First-principles data

CCSD(T)//ωB97X-D3(BJ) predicts that F-atom loss on electron ionization of gaseous GeHF2Cl (products: GeHFCl⁺ + F + 2 e⁻) (remark: not checked against measurements) has a thermodynamic threshold energy at 0 K of 13.96 eV. r2SCAN-D4//ωB97X-D3(BJ) predicts that the gas-phase dissociative ionization e⁻ + GaH(OiPr) → Ga(OiPr)⁺ + H + 2 e⁻ (remark: not checked against measurements) has a thermodynamic threshold energy at 0 K of 9.81 eV. CCSD(T)//ωB97X-D3(BJ) predicts that the gas-phase EI fragmentation pathway TaO(OH)3 + e⁻ → [TaO(OH)2]⁺ + OH + 2e⁻ (remark: not checked against measurements) has a thermodynamic threshold energy at 0 K of 13.26 eV. ωB97M-V//ωB97X-D3(BJ) gives the Ge⁺ + H⁻ ion-pair channel in gas-phase electron–GeH collisions (remark: not checked against measurements) a thermodynamic threshold energy at 0 K of 9.70 eV. ωB97M-V//ωB97X-D3(BJ) gives the gas-phase dissociative ionization e⁻ + Ru(allyl)Cl(CO) → RuCl(CO)⁺ + allyl + 2 e⁻ (remark: not checked against measurements) a thermodynamic threshold energy at 0 K of 11.61 eV. r2SCAN-D4//ωB97X-D3(BJ) predicts that the gas-phase dissociative electron attachment e⁻ + Hf(NMe2)2(OiPr) → Hf(NMe2)2 + OiPr⁻ (remark: not checked against measurements) has a thermodynamic threshold energy at 0 K of 3.57 eV. B2GP-PLYP-D3(BJ)//ωB97X-D3(BJ) predicts that the gas-phase dissociative electron attachment e⁻ + AsH(iPr) → As(iPr)⁻ + H (remark: not checked against measurements) has a thermodynamic threshold energy at 0 K of 2.04 eV. r2SCAN-D4//ωB97X-D3(BJ) gives the gas-phase dissociative electron attachment e⁻ + InMe(OSiMe3) → In(OSiMe3) + CH3⁻ (remark: not checked against measurements) a thermodynamic threshold energy at 0 K of 0.67 eV. r2SCAN-D4//ωB97X-D3(BJ) gives the gas-phase dissociative electron attachment e⁻ + BCl2(dmp) → BCl2 + dmp⁻ (dmp: 3-dimethylaminopropyl) (remark: not checked against measurements) a thermodynamic threshold energy at 0 K of 5.06 eV. r2SCAN-D4//ωB97X-D3(BJ) gives the gas-phase reaction e + SiCl3(O2CH) → SiCl2(O2CH) + Cl⁺ + 2e (remark: not checked against measurements) a thermodynamic threshold energy at 0 K of 17.65 eV. CCSD(T)//ωB97X-D3(BJ) gives gas-phase ion-pair production with cation rearrangement (e⁻ + CH3CCl3 → CCl3CH2⁺ + H⁻ + e⁻) (parent molecule: 1,1,1-trichloroethane) (remark: not checked against measurements) a thermodynamic threshold energy at 0 K of 11.33 eV. CCSD(T)//ωB97X-D3(BJ) gives the gas-phase dissociative electron attachment e⁻ + SbHMe2 → SbHMe + CH3⁻ (remark: not checked against measurements) a thermodynamic threshold energy at 0 K of 2.37 eV. B2GP-PLYP-D3(BJ)//ωB97X-D3(BJ) gives the reaction Ge(OH)4(g) + e⁻ → Ge(OH)3(g) + OH⁺(g) + 2e⁻ (remark: not checked against measurements) a thermodynamic threshold energy at 0 K of 17.40 eV. B2GP-PLYP-D3(BJ)//ωB97X-D3(BJ) predicts that the gas-phase ion-pair formation e⁻ + TiCp(NH2)3 → TiCp(NH2)2⁺ + NH2⁻ + e⁻ (remark: not checked against measurements) has a thermodynamic threshold energy at 0 K of 8.72 eV. ωB97M-V//ωB97X-D3(BJ) predicts that the gas-phase dissociative electron attachment e⁻ + SiHBr → SiH + Br⁻ (remark: not checked against measurements) has a thermodynamic threshold energy at 0 K of 0.52 eV. B2GP-PLYP-D3(BJ)//ωB97X-D3(BJ) predicts that the gas-phase dissociative electron attachment e⁻ + Ti(tBu)Cl3 → Ti(tBu)Cl2⁻ (rearranged) + Cl (remark: not checked against measurements) has a thermodynamic threshold energy at 0 K of 3.09 eV.